Calculated properties

According to rev-vdW-DF2, the surface reaction Al(CH₃)₃Cl(ads) + NiCl(ads) → Al(CH₃)₂Cl(ads) + Ni(CH₃)Cl(ads) on Al-terminated Ni₂Al₃(101̄1) (remark: this method puts whole depositions too far uphill) has an energy change of the surface reaction, each species adsorbed on its own of -0.47 eV.

According to transition-state theory on PBEsol with r²SCAN+rVV10's prefactor, an individual manganese atom adsorbed on the (111) surface of aluminum under an equibiaxial compressive strain of 1.5% (remark: not checked against measurements; only a scale, as the barrier is under 3 kT) has a single-path hopping rate in the most favorable direction at 25 °C of 5.3e+11 s⁻¹, a single-path hopping rate in the most favorable direction at 100 °C of 7.2e+11 s⁻¹, a single-path hopping rate in the most favorable direction at 250 °C of 1e+12 s⁻¹ and a single-path hopping rate in the most favorable direction at 400 °C of 1.2e+12 s⁻¹.

At the r²SCAN on HSE06 geometries level, the Al_{In}-Mo_{In} associate in bixbyite indium sesquioxide (charge +2, spin 1/2, on the In site with 6 O at a mean 2.18 Å and the In site with 6 O at a mean 2.19 Å, about C1 symmetry, nucleus: Mo with 6 O at 1.81 to 2.24 Å, part of the defect and with the most spin) (remark: not checked against measurements) shows a quadrupole coupling constant e²qQ/h of ⁹⁵Mo of -2.09 MHz.

According to ωB97M-V//r²SCAN+rVV10, the reaction O-AlMeCl* + O3 → O-AlCl(OOOMe)* (oxidant's insertion; following O-H* + AlMe2Cl → O-AlMeCl* + CH4; the grafted Al is bonded to one O and two OH of the surface) on hydroxylated α-Al2O3(0001), with 15.3 bridging OH per nm² (1.37 nm² cell) (remark: not checked against measurements; a barrierless path may exist; a higher saddle may lie on the way; its electronic state is in doubt; one determinant describes ozone poorly; the saddle covers only a later part of the step) has an activation energy from the start of the reaction path of 0.23 eV.

At the r²SCAN+rVV10 level, Mo_5 on clean hexagonal La₂O₃(0001) (most favorable stacked or standing-up configuration) shows a shortest Mo-Mo bond length in the cluster of 2.13 Å, a nearest-neighbor distance to a surface O atom of 2.05 Å, a Σq_Bader over the cluster atoms of 0.34 e, a Hirshfeld-partitioned net spin moment on the supported cluster of 0.2 μB and an energy to detach the cluster from the support with its shape held frozen (positive if bound) of 6.18 eV.

According to DFT (PBEsol), the band of the antisymmetric N-H stretch of weakly hydrogen-bonded NH2 bonded to Hf (one mode per cell) at the reacting site before the step N-H* + N-Hf(NH2)3* → (N)2Hf(NH2)2* + NH3 (earlier: HfCl4 binds at N-H and loses Cl as HCl, then NH3 replaces the grafted group's Cl with NH2, releasing HCl (three times)) on (NH₂ + H)/AlN(101̄0) at full coverage (one NH₂ atop each surface Al, one H atop each surface N) (0.9 nm² supercell) (remark: another conformer than in r2SCAN+rVV10) has a harmonic wavenumber of 3449 cm-1.

At the harmonic transition-state theory on r²SCAN+rVV10//rev-vdW-DF2 level, the reaction Ir(EtCp)(chd)* → Ir(cyclo[CH2CHCHCHCHCH])(EtCp)* + H* on Ir(111) precovered with 3.7 NH per nm² (1.61 nm² cell, chd: 1,3-cyclohexadiene) (remark: the same calculation in rev-vdW-DF2 missed its lab check on clean surfaces' barriers; the layer has a lower arrangement that the search missed; the search may have missed a lower arrangement of the layer; any barrier to entering the layer is left out; may be too fast, as any rise to the separated fragments isn't counted) shows a log10 of the reactive sticking coefficient at 300 °C, neglecting site blocking by the layer of -2.2.

At the DFT (r2SCAN) level, an In atom (neighbours O at 2.08, 2.12, 2.12, 2.17 and 2.33 Å; nearest metal In at 3.18 Å; 2.23 Å from the defect) at an O vacancy with one H 3.7 Å away (charge 0; as H on metal; the missing O was bonded to 3 Ga; the metals nearest to the vacant site are Ga at 1.7 Å, In at 2.2 Å, In at 2.3 Å, In at 3.0 Å and Ga at 3.4 Å) in amorphous In-Ga-O with In:Ga = 1:2 (remark: a learned potential made the glass; this form is never the stable one in HSE06) shows a local s spin magnetization inside the PAW sphere of 0.012 electrons, a p component of the local spin magnetization in the PAW sphere of 0.012 electrons and a d contribution to the atomic spin moment inside the PAW sphere of 0.008 electrons.

According to DD-r²SCAN, a Feᵢ center in β-trisilicon tetranitride (lowest-energy configuration for each charge state) (remark: the supercell may bias an open shell's anisotropy; not checked against measurements) has a dE_f/dε for biaxial strain in the (001) plane, tension positive, q = 0 of 10 meV/% and a strain coefficient of the formation energy for uniaxial stress along [100], tension positive, charge state q = 0 of 3 meV/%.

At the optB88-vdW//rev-vdW-DF2 level, the reaction HCOOH* → COOH* + H* on Ru(10-15) precovered with 1.8 PhEt per nm² (1.69 nm² cell, PhEt: ethylbenzene) (remark: the same calculation in rev-vdW-DF2 missed its lab check on clean surfaces' barriers; the saddle is mainly another motion than the bond's breaking) shows a reverse barrier referenced to the products adsorbed separately of 0.77 eV.

At the hybrid DFT (HSE06) level, the Ca_{Zr}-Cl_{O} associate in monoclinic zirconium oxide (charge -2, spin 1/2, on the O site with 3 Zr at a mean 2.09 Å, about C1 symmetry, nucleus: Ca with 6 O at 2.21 to 2.45 Å and 1 Cl at 2.66 Å, part of the defect, 3.63 Å from the atom with the most spin) (remark: the isotropic part lacks core polarization) shows an a_iso for calcium-43 of 0.16 MHz and an anisotropic ⁴³Ca hyperfine constant b (A∥ = a + 2b) of 0.05 MHz.

At the rev-vdW-DF2 level, the band of the O-H stretch of hydrogen-bonded OH bonded to two Hf (one mode per cell) at the reacting site after the step O-H* + SiMe3(NMe2) → O-SiMe3* + HNMe2 on amorphous HfO₂ with 6.7 OH/nm² (1.2 nm² supercell) (remark: one small patch, and a learned potential made the glass; the product may have lower forms) shows an average length of the stretching bonds of 0.997 Å.

At the r²SCAN+rVV10 level, one Nb atom on free-standing monolayer h-BN with a 21.8° tilt boundary of pentagons and heptagons, with N-N bonds (where it lands from below) shows a Bader charge on the Nb atom of 0.22 e, a Hirshfeld spin population of Nb, N↑ − N↓ of 4.33 μB, a net magnetic moment (spin) of 5 μB and a distance of closest approach between Nb and N atoms of 2.28 Å.

According to rev-vdW-DF2, the transition state for diffusion of O into the Si-terminated Mo3Si(110) surface (the most weakly bound atom of an adsorbed layer of 10.3 O atoms/nm² (7 per cell), with the others left on the surface, between its most stable site up to 2.15 Å deep and that 2.15 to 4.3 Å deep) has a largest O-induced displacement of a host atom (all O atoms in the cell combined) of 0.33 Å and a substrate deformation energy per supercell caused by all its O atoms of 2.52 eV.

According to HISS, a Ge vacancy defect near the (001) Ge/SiO₂ interface (0.8 Å into the Ge from interface 1, at a site bonded to 2 Ge + 2 O, Fermi level at the VBM of Ge, against Ge) (remark: one site in one model; the defect moves or rebonds away from this site; not converged with the cell's size; not checked against measurements) has a ΔHf (q = -3) of 5.07 eV.

At the rev-vdW-DF2 level, an ordered monolayer of the carboxylic acid C9H18O2 (R-COOH → RCOO* + H*, R = octyl, H* on a surface anion) on pristine (110) surface of rutile SnO₂ (1-molecule cell, 2.33 molecules/nm²) (remark: sensitive to the slab's thickness) shows a number of gauche defects in the chains of 0 per cell, a mean number of adsorbate–substrate bonds of 2 per molecule and a mean bonding distance between oxygen in the molecule and tin in the surface of 2.17 Å.

According to DFT (r2SCAN), a Ga atom (bonded to 4 O; 3.77 Å from the defect) at an O vacancy (charge 0; the missing O was bonded to 1 Ga and 2 Zn; nearest metals Zn at 1.3 Å, Ga at 1.6 Å, Zn at 1.7 Å, Zn at 3.4 Å and Ga at 3.5 Å) in amorphous Ga-Zn-O with Ga:Zn = 1:2 (remark: such values missed their lab check; a learned potential made the glass; the sign means little, as η is near 1) has a C_Q(⁷¹Ga) of 10.2 MHz and an EFG tensor asymmetry of 0.92.

According to HSE06 on r²SCAN geometries, a Zn atom (bonded to 4 O; 3.53 Å from the defect) at an O vacancy holding two H (charge 0; as two H on metals; the missing O was bonded to 3 Ga; nearest metals Ga at 1.7 Å, Ga at 1.9 Å, Ga at 2.3 Å, Ga at 3.3 Å and Ga at 3.4 Å) in amorphous Ga-Zn oxide (Ga:Zn = 5:1) (remark: such values missed their lab check; a learned potential made the glass) has a C_Q (e²qQ/h) of ⁶⁷Zn of 14.4 MHz.

According to r²SCAN+rVV10, H adsorbed on clean Nb(110), coverage 1.1 nm⁻² (surface unit cell of 0.92 nm²) has a broken back-bond count per simulation cell of 0.

According to DD-RSH-CAM, a Ruᵢ center in zincblende zinc(II) sulfide (remark: a lower state may be missing; this method missed its lab check on levels) has a PL FWHM (300 K, electron capture, initial charge +2) of 0.45 eV.

According to DD-PBE0 on HSE06 geometries, a Zr_{Ga} center in zincblende gallium(III) arsenide (charge 0, spin 1/2, about D2 symmetry, nucleus: Ga with 4 As at 2.44 to 2.45 Å, 8.04 Å from the atom with the most spin, mean of 4 alike) (remark: the isotropic part lacks core polarization) has a ⁶⁹Ga isotropic hyperfine coupling of 7.42 MHz and a Ga-69 dipolar hyperfine constant A_dip (A∥ = A_iso + 2A_dip) of 0.27 MHz.

According to r²SCAN+rVV10, the reaction Te-O + NH3 → Te-NH2 + H-O of one molecule with one Te-O bond in TeO₂ (amorphous) (before any molecule comes, for a single 2.12 Å bond picked because its product lies low, with 4 O on the attacked Te and 2 Te on the leaving O at 141° to the bond) (remark: a learned potential made the glass) has a partial charge of the attacked tellurium from Bader analysis of 2.43 e and an atoms-in-molecules (AIM) net charge of the leaving oxygen of -1.16 e.

According to LAK on r²SCAN geometries, a Zn atom (bonded to 3 O; to 4 O without the defect; 2.06 Å from the defect) at an O vacancy (charge 0; the missing O was bonded to 3 Zn; nearest metals Zn at 1.6 Å, Zn at 1.7 Å, Zn at 2.1 Å, Zn at 3.0 Å and Zn at 3.0 Å) in In-Ga-Zn oxide (amorphous, 1:1:4 metal atomic ratio) (remark: such values missed their lab check; a learned potential made the glass) has a C_Q (e²qQ/h) of ⁶⁷Zn of -32.9 MHz.

According to rev-vdW-DF2//r²SCAN+rVV10, B₂H₆ on chlorinated rutile TiO₂(110) (2.6 terminal Cl and 2.6 bridging Cl per nm²) (0.87 intact molecules per nm²) (remark: not checked against measurements; depends on the slab's thickness; at best metastable, as a reacted form is lower in r2SCAN+rVV10) has an E_ads (negative for stable adsorption) of -0.58 eV.

At the G0W0@ωB97X-D3(BJ)//ωB97X-D3(BJ) level, gaseous SbCl2(NiPr2) (name: dichloro(diisopropylamido)antimony) (remark: not checked against measurements) shows a binding energy of occupied level 2 counted down from the HOMO, degenerate levels counted once of 9.8 eV, a binding energy of occupied level 3 counted down from the HOMO, degenerate levels counted once of 11.0 eV, a binding energy of occupied level 4 counted down from the HOMO, degenerate levels counted once of 11.4 eV, a binding energy of occupied level 5 counted down from the HOMO, degenerate levels counted once of 11.4 eV, a binding energy of occupied level 6 counted down from the HOMO, degenerate levels counted once of 11.7 eV and a binding energy of occupied level 7 counted down from the HOMO, degenerate levels counted once of 12.4 eV.

According to HSE06 on r²SCAN+rVV10 geometries, rock-salt (B1) MgO in which 2 Mg are replaced by Zr and 2 Mg are removed, per 16 formula units (most stable ordering identified (C2/m), optimized at zero stress) (remark: not checked against measurements) has a calculated band gap of 5.57 eV.

According to G₀W₀@r²SCAN + r²SCAN+rVV10 relaxation energies, a Re_{Al} center in Al₄Sb₃As (P4̄3m, no. 215) (ordered alloy) (remark: spin-orbit coupling matters here, and is left out; less sure for a partly filled d or f shell; a charge may not be stable; not converged with the cell's size; not checked against measurements) has a (−/0) thermodynamic transition level above the valence band edge of 1.49 eV.

At the DD-r²SCAN level, the Mg_{Ga}-V_{Ga} associate in wurtzite gallium(III) nitride (P6₃mc, no. 186) (total magnetic moment 2 μB for q = 0 and 3 μB for q = -1, metastable configuration at q = 0) (remark: may be a broken-symmetry spin state; the spin is unsure; the carrier changes its orbital on the way; such barriers missed their lab check, and real ones can be far lower) shows a Marcus barrier height for hole trapping at the defect with charge -1 of 0.35 eV.

According to DFT (r2SCAN), an In atom (bonded to 5 O at 2.00 to 2.39 Å) in In-Ga-Zn oxide (amorphous, 1:4:1 metal atomic ratio) (defect-free quenched configuration #3) (remark: such values missed their lab check, which had only other elements; a learned potential made the glass) has a ¹¹⁵In nuclear quadrupole coupling constant (C_Q) of -286 MHz and an EFG tensor asymmetry of 0.39.

According to rev-vdW-DF2, Al(CH₃)₃ on Al/Rh-terminated RhAl(110) with 3.0 preadsorbed PF₃ per nm² (1.01 nm² surface supercell) (remark: this method missed its lab check on clean surfaces; a bond is so stretched that an adsorbate may be little more than its pieces; an adsorbed state may be short-lived) has an adsorption energy (negative values indicate binding) of -1.24 eV and a change in adsorbate binding energy from the clean surface (positive = weakened, negative = strengthened) of 0.23 eV.

At the transition-state theory on HSE06-D3(BJ)//r²SCAN+rVV10 with a CCSD(T) cluster correction level, the reaction O-SiH3* + MeNH2 → O-SiH2(NHMe)* + H2 (co-reactant's ligand exchange; following O-H* + SiH3(NiPr2) → O-SiH3* + HNiPr2; the grafted Si is bonded to one O of the surface) on hydroxylated α-cristobalite SiO₂(101) (single silanols, 4.9 OH/nm²) (1.63 nm² surface cell) (remark: r2SCAN+rVV10 missed its lab check on barriers; a higher saddle may lie on the way) shows a base-10 logarithm of the forward reaction rate (s⁻¹ per vacant site) for the gaseous reactant at 1 Torr and 100 °C of -9.6, a base-10 logarithm of the forward reaction rate (s⁻¹ per vacant site) for the gaseous reactant at 1 Torr and 200 °C of -7.7, a base-10 logarithm of the forward reaction rate (s⁻¹ per vacant site) for the gaseous reactant at 1 Torr and 300 °C of -6.5, a base-10 logarithm of the forward reaction rate (s⁻¹ per vacant site) for the gaseous reactant at 1 Torr and 400 °C of -5.6, a lg(k/s⁻¹) for passage over the barrier from the adsorbed state at 100 °C of -9.4 and a lg(k/s⁻¹) for passage over the barrier from the adsorbed state at 200 °C of -5.3.

At the RPBE//rev-vdW-DF2 level, the reaction AlH(hfac)* → AlH* + hfac* on Al/Cu-terminated η2-CuAl(001) (axes b < c < a) (hfac: hexafluoroacetylacetonate) (remark: this method puts whole depositions too far uphill) shows an energy change of the surface reaction, each species adsorbed on its own of 0.57 eV.